Calculated properties

- FeNiF4 [#65]: DFT-PBEsol lowest ω_opt(Γ) (< 0 if imaginary) 52.35 1/cm
- CoAsP [#4]: PET-OMat-S (machine-learned potential) lowest ω_opt(Γ) (< 0 if imaginary) 116.1 1/cm
- Ru2GeSi [#4]: DFT-PBEsol lowest ω_opt(Γ) (< 0 if imaginary) 135.7 1/cm
- AuCuSn2 [#164]: PET-OMat-S (machine-learned potential) lowest ω_opt(Γ) (< 0 if imaginary) 75.46 1/cm
- FeCu3 [P4/mmm]: SevenNet-l3i5 (machine-learned potential) lowest ω_opt(Γ) (< 0 if imaginary) 107.5 1/cm
- Hg2Zn3S4Se [#44]: Stillinger-Weber (force field) lowest ω_opt(Γ) (< 0 if imaginary) 36.54 1/cm
- KLaTi2O6 [#121]: SevenNet-l3i5 (machine-learned potential) lowest ω_opt(Γ) (< 0 if imaginary) -128.0 1/cm
- YSc2N3 [I4/mmm]: PET-OMAD-S (machine-learned potential) lowest ω_opt(Γ) (< 0 if imaginary) 166.8 1/cm